Calculated properties

compound; symmetry; theory; result
Fr3K(SeO3)2; P-3m1; r2SCAN meta-GGA; "electrons per atom (filled shells, K 3p) 6.0; band centre from the valence band top (filled shells, K 3p) -12.11 eV; electrons per atom (filled shells, Se 4p) 2.2; band centre from the valence band top (filled shells, Se 4p) -4.38 eV; electrons per atom (filled shells, O 2p) 5.0; band centre from the valence band top (filled shells, O 2p) -1.93 eV"
Na4(AsO4)(OH); Pnma; r2SCAN meta-GGA; "electrons per atom (filled shells, O 2p) 5.1; band centre from the valence band top (filled shells, O 2p) -1.51 eV"